{"compound": "chd adsorbed on Ru(0001) precovered with 2.5 acac per nm²", "system": "1.59 nm² cell, acac: acetylacetonate, chd: 1,3-cyclohexadiene", "method": "rev-vdW-DF2", "shortest C-Ru distance (adsorbate C, surface Ru) [Å]": 2.13, "shortest H-Ru distance (adsorbate H, surface Ru) [Å]": 1.78, "maximum C-C bond length within the adsorbate [Å]": 1.53, "carbon–hydrogen bond length in the adsorbate [Å]": 1.25}